Calculated properties

V3Al (P4/mmm) was studied in optB88-vdW, where its density of states within about 0.2 eV of the Fermi level equals 0.757 states/eV per atom and its mean Fermi velocity equals 2.702 10⁵ m/s.
Within r²SCAN, Ni₃Au₂Ga₂ (R-3m, #166) is found to have a density of states within about 0.2 eV of the Fermi level of 0.532 states/eV per atom, a shear modulus (Hill average) of 38.77 GPa, a Young's modulus (Hill average) of 107.5 GPa, a Poisson's ratio (Hill average) of 0.386, a longitudinal speed of sound in a polycrystal of 4.153 km/s and a transverse speed of sound in a polycrystal of 1.790 km/s.
Within HSE, TaPd₆Sb (P4/mmm, #123) is found to have a density of states within about 0.2 eV of the Fermi level of 0.470 states/eV per atom, a shear modulus (Hill average) of 51.33 GPa, a Young's modulus (Hill average) of 140.7 GPa, an elastic constant C11 of 252.1 GPa, an elastic constant C12 of 159.7 GPa and an elastic constant C13 of 145.3 GPa.
MnPt₂Co₃ (C2/m, #12) was studied in r²SCAN (remark: doubtful: two programs disagree under PBEsol), where its density of states within about 0.2 eV of the Fermi level equals 0.695 states/eV per atom and its spin polarisation near the Fermi level equals -54.53 %.